Simulation summary

amorphous In2O3, In atom (neighbours O at 2.04, 2.14, 2.18, 2.21 and 2.45 Å; H at 1.87 Å; nearest metal In at 3.27 Å; 1.87 Å from the defect) at an O vacancy holding one H (charge -1; as H on metal; the missing O was bonded to 3 In; nearest metals In at 1.7 Å, In at 1.9 Å, In at 2.2 Å, In at 3.3 Å and In at 3.7 Å) | r2SCAN ΔSCF (remark: not checked against measurements; a learned potential made the glass; the structure isn't a minimum in HSE06; it may ionize in a larger cell; metals trap two of the electrons, and in HSE06 such forms are almost never as stable as charge +1; without the cell's charged background, about 0.2 eV higher per unit of positive charge) | core-level In 3d binding-energy shift (relative to its element's mean in the defect-free film) -0.42 eV
amorphous In-Zn oxide (In:Zn = 2:1), In atom (neighbours O at 2.14, 2.18, 2.19, 2.20, 2.26 and 2.28 Å; nearest metal In at 2.95 Å), defect-free, quenched sample 6 | r2SCAN ΔSCF (remark: not checked against measurements; a learned potential made the glass) | core-level In 3d binding-energy shift (relative to its element's mean in the defect-free film) -0.15 eV
a-HfO2/a-In3GaZn2O8 stack, In atom (bonded to 5 O at 2.05 to 2.25 Å; 2.4 Å from the defect's centre; 4.4 Å into the amorphous In3GaZn2O8 from the interface) at interstitial H (charge +1; 6.2 Å into the amorphous In3GaZn2O8 from the interface) in a stack | r2SCAN ΔSCF on HSE06 geometries (remark: atoms' shifts narrowly missed their lab check; one small model of the interface) | core-level In 3d binding-energy shift (relative to the same atom without the defect) 0.35 eV
a-InGaZnO (In:Ga:Zn = 3:2:1), metal with a share of the trapped electrons at an O vacancy (charge 0) | LAK ΔSCF on r2SCAN geometries (remark: not checked against measurements; a learned potential made the glass; some sites may ionize in a larger cell; some sites aren't minima in HSE06; some sites include a lasting rearrangement of the glass) | core-level In 3d binding-energy shift (relative to its element's mean in the defect-free film, mean over 28 sites where that is In) -0.39 eV | core-level In 3d binding-energy shift (relative to its element's mean in the defect-free film, lowest of 28 sites where that is In) -1.03 eV | core-level In 3d binding-energy shift (relative to its element's mean in the defect-free film, highest of 28 sites where that is In) 0.28 eV | scatter (1σ) of the core-level In 3d binding-energy shift (over 28 sites where that is In) 0.29 eV | core-level In 3d binding-energy shift (relative to its element's mean in the defect-free film, mean over the 5 sites where it's bonded to 3 O) -0.34 eV | core-level In 3d binding-energy shift (relative to its element's mean in the defect-free film, mean over the 14 sites where it's bonded to 4 O) -0.41 eV
a-SiO2/a-InGaZnO4 stack, In atom (bonded to 5 O at 2.06 to 2.31 Å; 2.4 Å from the defect's centre; 4.5 Å into the amorphous InGaZnO4 from the interface) at C on O's site with added H (charge +7; 4.5 Å into the amorphous InGaZnO4 from the interface) in a stack | HSE06 ΔSCF (remark: atoms' shifts narrowly missed their lab check; one small model of the interface; includes a wider rearrangement of the stack; an unsure alignment; atoms move off their sites) | core-level In 3d binding-energy shift (relative to the same atom without the defect) 1.22 eV
a-InGaZnO (In:Ga:Zn = 2:1:2), In atom (with a share of the trapped electrons; neighbours O at 2.06, 2.22, 2.22 and 2.25 Å; nearest metal In at 2.84 Å; 2.06 Å from the defect) at an O vacancy with one H 2.9 Å away (charge -1; as H on metal; the missing O was bonded to 2 Ga and 1 Zn; the metals nearest to the vacant site are In at 2.1 Å, In at 2.1 Å, Zn at 2.2 Å, Zn at 3.3 Å and Ga at 3.4 Å) | LAK ΔSCF on r2SCAN geometries (remark: not checked against measurements; a learned potential made the glass; it may ionize in a larger cell; metals trap two of the electrons, and in HSE06 such forms are almost never as stable as charge +1; includes a lasting rearrangement of the glass; without the cell's charged background, about 0.2 eV higher per unit of positive charge) | core-level In 3d binding-energy shift (relative to its element's mean in the defect-free film) -0.46 eV
a-InGaZnO (In:Ga:Zn = 4:2:3), In atom (with a share of the trapped electrons; neighbours O at 2.13, 2.18, 2.36, 2.38 and 2.58 Å; nearest metal In at 2.84 Å; 1.78 Å from the defect) at an O vacancy holding one H (charge -1; as H on metal; the missing O was bonded to 2 In and 1 Ga; nearest metals In at 1.8 Å, In at 1.8 Å, Ga at 2.1 Å, In at 3.1 Å and Ga at 3.2 Å) | r2SCAN ΔSCF (remark: not checked against measurements; a learned potential made the glass; it may ionize in a larger cell; metals trap two of the electrons, and in HSE06 such forms are almost never as stable as charge +1; without the cell's charged background, about 0.2 eV higher per unit of positive charge) | core-level In 3d binding-energy shift (relative to its element's mean in the defect-free film) -0.43 eV
amorphous indium gallium oxide with an atomic In:Ga ratio of 2:1, In atom (with a share of the trapped electrons; neighbours O at 2.12, 2.21, 2.26, 2.31 and 2.48 Å; nearest metal Ga at 2.77 Å; 2.0 Å from the defect) at an O vacancy (charge 0; the missing O was bonded to 2 In and 1 Ga; nearest metals Ga at 1.6 Å, In at 2.0 Å, In at 2.6 Å, In at 3.1 Å and In at 3.4 Å) | LAK ΔSCF on r2SCAN geometries (remark: not checked against measurements; a learned potential made the glass) | core-level In 3d binding-energy shift (relative to its element's mean in the defect-free film) -0.17 eV
amorphous In-Ga-Zn oxide (In:Ga:Zn = 3:1:1), In atom (neighbours O at 2.12, 2.17, 2.19, 2.21 and 2.40 Å; H at 1.91 Å; nearest metal In at 3.12 Å; 1.91 Å from the defect) at an O vacancy holding two H (charge 0; as two H on metals; the missing O was bonded to 3 In and 1 Zn; nearest metals In at 2.1 Å, In at 2.1 Å, Zn at 2.3 Å, In at 2.5 Å and Zn at 2.9 Å) | LAK ΔSCF on r2SCAN geometries (remark: not checked against measurements; a learned potential made the glass) | core-level In 3d binding-energy shift (relative to its element's mean in the defect-free film) 0.02 eV
amorphous indium zinc oxide with an atomic In:Zn ratio of 1:2, In atom (with a share of the trapped electrons; neighbours O at 2.07, 2.12, 2.21 and 2.25 Å; nearest metal Zn at 2.87 Å; 2.32 Å from the defect) at an O vacancy holding one H (charge -1; as H on metal; the missing O was bonded to 3 In and 1 Zn; nearest metals In at 2.2 Å, In at 2.2 Å, Zn at 2.3 Å, In at 2.3 Å and In at 3.1 Å) | HSE06 ΔSCF on r2SCAN geometries (remark: not checked against measurements; a learned potential made the glass; it may ionize in a larger cell; metals trap two of the electrons, and in HSE06 such forms are almost never as stable as charge +1; without the cell's charged background, about 0.2 eV higher per unit of positive charge) | core-level In 3d binding-energy shift (relative to its element's mean in the defect-free film) -0.68 eV
amorphous indium zinc oxide with an atomic In:Zn ratio of 5:1, In atom (neighbours O at 2.09, 2.13, 2.18, 2.18 and 2.18 Å; H at 1.87 Å; nearest metal In at 3.13 Å; 1.87 Å from the defect) at an O vacancy with one H 3.7 Å away (charge -1; as H on metal; the missing O was bonded to 3 In; the metals nearest to the vacant site are In at 1.9 Å, In at 2.0 Å, In at 2.4 Å, In at 2.7 Å and Zn at 4.0 Å) | r2SCAN ΔSCF (remark: not checked against measurements; a learned potential made the glass; the structure isn't a minimum in HSE06; it may ionize in a larger cell; metals trap two of the electrons, and in HSE06 such forms are almost never as stable as charge +1; without the cell's charged background, about 0.2 eV higher per unit of positive charge) | core-level In 3d binding-energy shift (relative to its element's mean in the defect-free film) -0.62 eV
CuAu-type In0.5Ga0.5As, beryllium–vacancy complex (BeGa–VAs), In and Ga in alternate (001) planes (the real alloy is mostly random), charge +2, atom: In with 3 As at 2.57 to 2.58 Å, 3.1 Å from the defect | PBEsol ΔSCF on r2SCAN geometries (remark: such values missed their lab check, which had only other elements; one k-point can split like atoms by about 0.3 eV; less sure, as charge may have moved towards the hole) | core-level In 3d binding-energy shift (relative to the perfect crystal) 0.89 eV
amorphous HfO2 on amorphous InGa3Zn2O8, In atom (bonded to 4 O at 2.02 to 2.15 Å; 2.9 Å from the defect's centre; 2.5 Å into the amorphous InGa3Zn2O8 from the interface) at an O vacancy with added N (charge +4; spin moment 1 μB; at the interface) in a stack | r2SCAN ΔSCF on HSE06 geometries (remark: atoms' shifts narrowly missed their lab check; one small model of the interface; the mean of any spin-split line; includes a wider rearrangement of the stack; atoms move off their sites) | core-level In 3d binding-energy shift (relative to the mean line inside the amorphous InGa3Zn2O8 without the defect) 0.70 eV
a-InGaZnO (In:Ga:Zn = 10:1:1), In atom (neighbours O at 2.03, 2.08, 2.10 and 2.12 Å; nearest metal In at 3.22 Å; 2.25 Å from the defect) at an O vacancy (charge +2; the missing O was bonded to 4 In; nearest metals In at 2.2 Å, In at 2.4 Å, In at 2.7 Å, In at 2.8 Å and In at 3.5 Å) | r2SCAN ΔSCF (remark: not checked against measurements; a learned potential made the glass; without the cell's charged background, about 0.2 eV higher per unit of positive charge) | core-level In 3d binding-energy shift (relative to its element's mean in the defect-free film) 0.69 eV
a-InGaZnO (In:Ga:Zn = 2:3:1), In atom (with a share of the trapped electrons; neighbours O at 2.15, 2.23, 2.23 and 2.38 Å; nearest metal Ga at 2.70 Å; 1.59 Å from the defect) at an O vacancy with one H 2.5 Å away (charge -1; as H on metal; the missing O was bonded to 2 In, 1 Ga and 1 Zn; the metals nearest to the vacant site are In at 1.6 Å, Ga at 1.7 Å, Zn at 2.3 Å, In at 2.6 Å and In at 3.5 Å) | LAK ΔSCF on r2SCAN geometries (remark: not checked against measurements; a learned potential made the glass; metals trap two of the electrons, and in HSE06 such forms are almost never as stable as charge +1; without the cell's charged background, about 0.2 eV higher per unit of positive charge) | core-level In 3d binding-energy shift (relative to its element's mean in the defect-free film) -0.07 eV
amorphous indium zinc oxide with an atomic In:Zn ratio of 1:1, random atom, no defects | LAK ΔSCF on r2SCAN geometries (remark: not checked against measurements; a learned potential made the glass) | core-level In 3d binding-energy shift (relative to its element's mean in the defect-free film, mean over 14 sites) 0.08 eV | core-level In 3d binding-energy shift (relative to its element's mean in the defect-free film, lowest of 14 sites) -0.27 eV | core-level In 3d binding-energy shift (relative to its element's mean in the defect-free film, highest of 14 sites) 0.64 eV | scatter (1σ) of the core-level In 3d binding-energy shift (over 14 sites) 0.31 eV | core-level In 3d binding-energy shift (relative to its element's mean in the defect-free film, mean over the 7 sites where it's bonded to 5 O) -0.06 eV | core-level In 3d binding-energy shift (relative to its element's mean in the defect-free film, mean over the 7 sites where it's bonded to 6 O) 0.21 eV